| Compound | Space group | Case | Functional | Remark | Isotropic ⁶⁷Zn hyperfine coupling a [MHz] | Axial ⁶⁷Zn hyperfine coupling b (A∥ = a + 2b) [MHz] |
|---|---|---|---|---|---|---|
| InGaZnO4 | P2/m | Ag on Ga's site, Ga and Zn ordered in rows, charge +1, spin 1/2, about Cs symmetry, nucleus: Zn with 4 O at 1.95 to 1.99 Å, 1.99 Å from the atom with the most spin, mean of 2 alike | DD-PBE0 on HSE06 geometries | the isotropic part lacks core polarization | -13.9 | 2.17 |